{"compound": "SiO2(101) (α-cristobalite, OSiMe3: 2.4 nm⁻², OH: 2.4 nm⁻²)", "system": "C atom (in a molecule with no bond to the surface; bonded to 3 H and C) of intact adsorbed Si(nPr)(OMe)3, areal coverage of 0.61 per square nanometer", "method": "r2SCAN ΔSCF on r2SCAN+rVV10 geometries", "remark": "not checked against measurements; one of several forms of this termination", "core-level C 1s binding-energy shift (relative to C bonded to 3 H and C in gaseous Si(nPr)(OMe)3) [eV]": -0.33, "initial-state part of the C 1s shift (relative to C bonded to 3 H and C in gaseous Si(nPr)(OMe)3) [eV]": 0.27, "final-state (screening) part of the C 1s shift (relative to C bonded to 3 H and C in gaseous Si(nPr)(OMe)3) [eV]": -0.60}
{"compound": "clean Al(111)", "system": "ordered monolayer of the phosphonic acid C18H39O3P (R-PO(OH)2 → RPO3* + H2, R = octadecyl)", "method": "optB88-vdW on rev-vdW-DF2 geometries", "remark": "this kind of calculation missed its lab check; at one density or more, the molecules pull a cation off the surface, and may etch it", "surface coverage that minimizes the energy per molecule (out of 3.63, 4.15 and 4.84) [molecules/nm²]": 4.84}
{"compound": "clean monoclinic HfO2(-111) surface", "system": "surface Hf atom (bonded to 6 O, and to O of the adsorbate; 0.9 Å below the adsorbate-free surface's top heavy atom; one of 3 alike) beside reacted dicobalt hexacarbonyl tert-butylacetylene (rearranged), areal coverage of 0.76 per square nanometer", "method": "r2SCAN on r2SCAN+rVV10 geometries", "remark": "other products may be lower", "ground-state QTAIM charge of Hf [e]": 2.65, "range of initial-state Hf 4f7/2 core-level shifts among like atoms (max − min) [eV]": 0.17}
{"compound": "tungsten", "system": "migration of the Mn_W–v_W pair, path: the lowest for long-range travel", "method": "r²SCAN", "remark": "the same calculation in PBEsol missed its lab check", "lowest eigenvalue of the saddle-point elastic dipole tensor relative to the orientation-averaged ground state (positive for lattice expansion) [eV]": -6.1, "intermediate principal value of the saddle-point elastic dipole tensor relative to the orientation-averaged ground state (positive = expansive) [eV]": 2.2, "largest principal value of the saddle-point elastic dipole tensor relative to the orientationally averaged ground-state dipole tensor (positive for lattice expansion) [eV]": 2.6}
{"compound": "beta-gallium oxide", "system": "Cd substituting for Ga, charge 0, spin 1/2, on the Ga site with 6 O at a mean 2.00 Å, about C1 symmetry, nucleus: Ga with 4 O at 1.82 to 1.88 Å, 1.88 Å from the atom with the most spin", "method": "r2SCAN on HSE06 geometries", "remark": "the isotropic part lacks core polarization; in a test radical the isotropic part was over 25% off the all-electron value", "⁶⁹Ga isotropic hyperfine coupling [MHz]": -54.5, "axial hyperfine coupling constant b of ⁶⁹Ga (with A∥ = a + 2b) [MHz]": 1.43}
{"compound": "a-Ga-Zn-O (cation ratio Ga:Zn = 1:5)", "system": "O atom (bonded to 4 Zn; 3.08 Å from the defect) at an O vacancy holding one H (charge +1; as H on metal; the missing O was bonded to 5 Zn; nearest metals Zn at 2.1 Å, Zn at 2.1 Å, Zn at 2.4 Å, Zn at 2.4 Å and Zn at 2.8 Å)", "method": "LAK on r2SCAN geometries", "remark": "such values missed their lab check; a learned potential made the glass", "oxygen-17 quadrupolar coupling C_Q [MHz]": -3.06}
{"compound": "cubic scandium oxide", "system": "vacancy–F defect pair (v_O–F_O), in the q = -3 charge state", "method": "r²SCAN", "remark": "such values missed their lab check, which had only other elements", "initial-state Sc 2p core-level binding energy shift relative to the pristine crystal for an atom 1.4 Å from the defect center [eV]": -1.48, "initial-state Sc 2p core-level binding energy shift relative to the pristine crystal for an atom 2.8 Å from the defect center [eV]": -0.27, "initial-state chemical shift of the scandium 2p binding energy, referenced to the perfect host, for the atom with the 3rd highest value among 3 distinct kinds located 2.9 Å from the centre of the defect [eV]": -1.01, "Sc 2p BE(defective) − BE(pristine), initial state only, single atom, 2nd highest value of 3 kinds of site at 2.9 Å from the defect centre [eV]": -0.94, "initial-state Sc 2p core-level binding-energy shift relative to the perfect crystal (single atom 2.9 Å from the defect center, highest value among 3 inequivalent sites at that distance) [eV]": -0.33, "initial-state Sc 2p core-level binding energy shift relative to the pristine crystal for an atom 3.6 Å from the defect center [eV]": -1.12}
{"compound": "amorphous In-Zn oxide (In:Zn = 1:3)", "system": "Zn atom (bonded to 4 O at 1.95 to 2.03 Å), defect-free, quenched sample 5", "method": "HSE06 on r2SCAN geometries", "remark": "such values missed their lab check; a learned potential made the glass; the sign means little, as η is near 1", "electric quadrupole interaction constant C_Q(⁶⁷Zn) [MHz]": -13.8}